zinc blende GaAs, (As_Ga–Be_Ga) defect complex, charge 0, spin 1/2, about Cs symmetry, nucleus: As with 1 Be at 2.29 Å, 2 Ga at 2.47 Å and 1 As at 2.54 Å, 4.31 Å from the atom with the most spin | DD-PBE0 on HSE06 geometries | arsenic-75 quadrupolar coupling constant C_Q 144 MHz | Voronoi spin population of the atom 0.163 electrons